Calculated properties

Within r2SCAN, Ba3AgTa2O9 (No. 12) is found to have a spacing between the uppermost valence band and the next one of like spin of 0.05 eV.
Ba2RhCu2 (No. 166) was studied in r2SCAN+rVV10, where its σ_abs/V for a small spherical nanoparticle in water at λ = 400–700 nm equals 25 μm²/μm³ and its σ_abs/V for a small spherical nanoparticle in water at λ = 700–1350 nm equals 9.8 μm²/μm³.